Task: estimate the r2SCAN on r2SCAN+rVV10 geometries result for a freestanding polar orthorhombic (Pmn2_1) HfO2 (010) slab with 6 cation layers (Miller indices referred to a 3.4 × 5.1 × 3.8 Å cell, 1 H2O adsorbed per 26 Å² surface cell on each side) (remark: not checked against measurements; sensitive to the arrangement of H).
Answer: vacuum-level difference ΔE_vac between the two sides (absolute value) 0.01 eV

Q: What does r2SCAN on r2SCAN+rVV10 geometries give for an unsupported 6-cation-layer slab model of the rutile (P42/mnm) GeO2 (101) surface (5 adsorbed HF per face in a 2×1 cell (46 Å²)) (remark: not checked against measurements; some molecules are loosely bound and turn easily; sensitive to the arrangement of H)?
A: The vacuum-level difference ΔE_vac between the two sides (absolute value) is 0.52 eV.

Task: estimate the PBEsol on r2SCAN+rVV10 geometries result for an antipolar Pbca Hf0.5Zr0.5O2 (010) slab in vacuum (6 cation layers) ((hkl) in the 10.0 × 5.2 × 5.1 Å cell setting, Hf/Zr ordered in alternate planes, in-plane ε_xx = ε_yy = -3%, no adsorbates) (remark: not checked against measurements).
Answer: vacuum-level difference ΔE_vac between the two sides (absolute value) 0.01 eV